Simulation summary

A neutral Sc-on-La antisite in LaScGa2 (space group Fm-3m) (32-atom cell) was studied in HSE06, where its DOS within ~0.4 eV of E_F equals 0.441 states/eV per atom.
A neutral Sb-site vacancy (V_Sb) in Ge2SbS3 (space group P-1) (36-atom host supercell) was studied in rVV10, where its DOS within ~0.4 eV of E_F equals 0.223 states/eV per atom.
An Au-for-Ni substitution (Au_Ni) in Ba6NiCu (space group P-31c) (on 1 of 4 sublattice sites) was studied in LDA, where its DOS within ~0.4 eV of E_F equals 1.006 states/eV per atom.
An As-for-P substitution (As_P) (next to 3 Ru and 6 Zr) in ZrRuP (space group P31m) (on 1 of 9 sublattice sites) was studied in PBEsol (remark: doubtful: the average over energy may be far from the value at the Fermi level itself, and can even change the other way), where its DOS within ~0.4 eV of E_F equals 0.517 states/eV per atom.
Within r2SCAN, Ta7NbN8 (space group P-6m2) is found to have a DOS within ~0.4 eV of E_F of 0.160 states/eV per atom and an E_mix (ref. NbN and TaN, both P63/mmc) of -1.993 meV atom⁻¹.
Within HSE06, a Sn-for-As substitution (Sn_As) in Pt5GaAs (space group P4/mmm) (on 1 of 4 sublattice sites) is found to have a DOS within ~0.4 eV of E_F of 0.198 states/eV per atom.
Within r²SCAN+SOC, a neutral interstitial H atom (H_i) in Nb14MoIn (space group P4/mmm) (32-atom host supercell) is found to have a DOS within ~0.4 eV of E_F of 0.988 states/eV per atom.
An As-for-S substitution (As_S) (site 1 of 2) in Zr4S2Se5Te (space group P3m1) (on 1 of 6 sublattice sites) was studied in N12, where its DOS within ~0.4 eV of E_F equals 0.251 states/eV per atom.